A neutral B monovacancy in BaZnBO3F (P-6, No. 174) (28-atom supercell, referenced to the pure elements) was studied in SevenNet-0 (machine-learned potential), where its formation enthalpy equals 9.13 eV.
A neutral Cd monovacancy in ScCdAlO4 (R3m, No. 160) (28-atom supercell, referenced to the pure elements) was studied in PBEsol, where its formation enthalpy equals 4.74 eV.
A neutral O monovacancy (next to 1 Ti) in barium titanate (Pm, No. 6) (30-atom supercell, referenced to the pure elements) was studied in MACE-MPA-0+D3(BJ) (machine-learned potential), where its formation enthalpy equals 5.20 eV.
A neutral Mo monovacancy (next to 3 S and 3 Se) in WMoS2Se2 (P3m1, No. 156) (36-atom supercell, referenced to the pure elements) was studied in PBE (remark: doubtful: it includes the strain energy of another functional's geometry), where its formation enthalpy equals 5.31 eV.
A neutral Mo monovacancy (site 2 of 2) in molybdenum monoarsenide (P63/mmc, No. 194) (molybdenum-rich, 32 atoms/cell) was studied in PBEsol, where its formation enthalpy equals 0.29 eV.
Within SevenNet-l3i5+D3(BJ) (machine-learned potential), a neutral P antisite on the Pd site in NaPdPSe4 (Fmmm, No. 69) (28-atom supercell, referenced to the pure elements) is found to have a formation enthalpy of 1.08 eV.
Within SevenNet-0 (machine-learned potential), a neutral As antisite on the Al site in cubic aluminum arsenide (arsenic-rich, 32 atoms/cell) is found to have a formation enthalpy of 0.68 eV.
The neutral H interstitial in α-lithium nitride (+1% biaxial (0001) strain, 32-atom supercell, Li-rich conditions) was studied in PBE, where its formation enthalpy equals 0.37 eV.
The neutral Cu interstitial in Sr2H3I (P-3m1, No. 164) (24-atom supercell, referenced to the pure elements) was studied in PET-OMat-S (machine-learned potential), where its formation enthalpy equals 2.02 eV.
Within PET-OMat-S (machine-learned potential), a neutral Ni-on-Si antisite in VNiSi (F-43m) (24-atom cell, from the pure elements) is found to have a formation enthalpy of 0.97 eV.
Within r²SCAN, a neutral In-on-Ga antisite in a sheet of InGaSe2 (48-atom cell, from the pure elements) is found to have a formation enthalpy of -0.02 eV.
A neutral S interstitial in Pt2SSe3 (P-3m1) (36-atom cell, from the pure elements) was studied in r²SCAN (remark: doubtful: it includes the strain energy of another functional's geometry), where its formation enthalpy equals 2.16 eV.
Within LDA, a neutral Y monovacancy in YAl2N3 (P-3m1, No. 164) (24-atom supercell, referenced to the pure elements) (remark: doubtful: it includes the strain energy of another functional's geometry) is found to have a formation enthalpy of 7.36 eV.
Within PBE, neutral interstitial S in NbSF2 (P4/mmm, No. 123) (32-atom supercell, referenced to the pure elements) is found to have a formation enthalpy of -0.41 eV.
Within PBE+D3(BJ), a neutral Ca monovacancy in CaHg (Cmmm, No. 65) (+1% biaxial (110) strain, 32-atom supercell, Hg-rich conditions) (remark: doubtful: it includes the strain energy of another functional's geometry) is found to have a formation enthalpy of 1.06 eV.
Within PBE, a neutral Mg monovacancy in LiMg (Amm2, No. 38) (-1.5% biaxial (10-10) strain, 32-atom supercell, Li-rich conditions) is found to have a formation enthalpy of 0.72 eV.
A neutral Si vacancy (site 1 of 3) in open-framework Si (Si24) (Cmcm) (60-atom cell, from the pure elements) was studied in Stillinger-Weber (force field), where its formation enthalpy equals 3.35 eV.
A neutral Se interstitial in Sn2GeSSe5 (P1) (36-atom cell, from the pure elements) was studied in LDA, where its formation enthalpy equals 0.67 eV.
A neutral Mo monovacancy in TaWMo2Se8 (P-6m2, No. 187) (36-atom supercell, referenced to the pure elements) was studied in PET-OMat-S (machine-learned potential) (remark: doubtful: it includes the strain energy of another functional's geometry), where its formation enthalpy equals 4.56 eV.
A neutral Mg antisite on the Ti site in inverse spinel magnesium orthotitanate (Imma, No. 74) (28-atom supercell, referenced to the pure elements) was studied in PBE, where its formation enthalpy equals 6.32 eV.
Within PET-OMat-S+D3(BJ) (machine-learned potential), neutral interstitial Sb in ScSb3Se4Te2 (Cm, No. 8) (30-atom supercell, referenced to the pure elements) is found to have a formation enthalpy of 1.87 eV.
Within revPBE+D3, the neutral H interstitial in Al3InSb4 (P-43m, No. 215) (32-atom supercell, referenced to the pure elements) (remark: doubtful: it includes the strain energy of another functional's geometry) is found to have a formation enthalpy of 1.30 eV.
A neutral Ge antisite on the Mg site (site 2 of 2) in Mg2GeSiO6 (R3, No. 146) (40-atom supercell, referenced to the pure elements) was studied in PBEsol+D3(BJ) (remark: doubtful: it includes the strain energy of another functional's geometry), where its formation enthalpy equals 5.80 eV.
Within WC, a neutral Sb monovacancy (3-fold site) in a sheet of antimony selenide (selenium-rich, 30 atoms/cell) is found to have a formation enthalpy of 1.68 eV.